Calculated properties

| crystal | space group | system | functional | remark | result |
|---|---|---|---|---|---|
| Cs3CoBr5 | I4/mcm | +2% biaxial strain in the (001) plane | rSCAN | - | largest local spin magnetic moment μ_spin 2.460 Bohr magnetons |
| Ga3Al3As5Sb | Cm | +1% biaxial strain in the (001) plane | mBJ | - | computed E_g^dir 1.257 eV |
| hexagonal PbScPCl₂ | P6̄m2, no. 187 | - | GLLB-SC | - | computed electronic band gap 2.6 eV |
| tetragonal Al₄Ba | I4/mmm, no. 139 | under biaxial strain of +4.5% in the (001) plane, other dimensions fixed | r2SCAN | - | density of electronic states g(E) within roughly 0.2 eV on either side of the Fermi level 0.278 states/eV per atom; total energy per atom referenced to zero strain 33.58 meV/atom; average in-plane normal stress (+ tensile, − compressive) 4.568 GPa |
| orthorhombic AlIn₂N₃ | Cmc2₁, no. 36 | -1% [010] uniaxial strain | PBEsol | - | longest center-to-vertex distance in the In coordination polyhedron 2.163 Å; mean transverse strain ε_trans 0.299 % |
| α-TeO₂ | - | - | r²SCAN+D3(BJ) | - | conduction-band effective mass 1.00 m_0 |
| monoclinic GaScO₃ | C2/m, no. 12 | - | MACE-MPA-0 (machine-learned potential) | - | E_f -2.8 eV per atom |
| CdSnO2 | P4/nmm | at 0.5 GPa | rVV10 | - | conduction-band effective mass 0.58 m_0 |
| VTe₂ | - | two-dimensional crystal | LDA | doubtful | total magnetic moment per atom 0.0 μ_B/atom |
| CSi9 | Cm | - | PET-OMat-S (machine-learned potential) | - | bulk modulus K 98 GPa |
| BiLiBr₄ | - | two-dimensional crystal, in-plane strain: +1%, biaxial | LDA | - | conduction-band effective mass 0.39 m_0 |
| trigonal ZnSnO₂ | P3m1, no. 156 | - | optB86b-vdW | doubtful: it includes the strain energy of another functional's geometry | E_f -1.3 eV per atom |